Calculated properties

| Formula | Space group | Method | Remark | Result |
|---|---|---|---|---|
| YCo6P4 | P-6m2 | r²SCAN | metallic, and in good metals electrons carry most of the heat | bulk over shear modulus 1.88; longitudinal sound speed 6.85 km/s; transverse sound speed 3.82 km/s; mean sound speed 4.25 km/s; Debye temperature 558 K; minimum lattice thermal conductivity 1.6 W/(m K) |
| C12H8Cl4N2 | C2/c | HSE06 | - | computed band gap 3.70 eV |
| K3NaNp2S6 | C2/m | r²SCAN+rVV10 | - | nearest neighbours (Np–S) 2.71 Å; nearest neighbours (Na–S) 2.91 Å; nearest neighbours (K–S) 3.07 Å |
| Sm2Co15Ga2 | R-3m | r²SCAN | metallic, and in good metals electrons carry most of the heat | bulk over shear modulus 2.75; longitudinal sound speed 5.13 km/s; transverse sound speed 2.54 km/s; mean sound speed 2.85 km/s; Debye temperature 360 K; minimum lattice thermal conductivity 1.0 W/(m K) |